amorphous SiO2 with 4.1 F atoms/nm², surface F atom (bonded to Si; 0.2 Å below the surface's top heavy atom; one of 6 alike); r2SCAN+rVV10 (remark: one small patch, and a learned potential made the glass; the surface is metastable, as it has a lower form); bond length F-Si 1.57 Å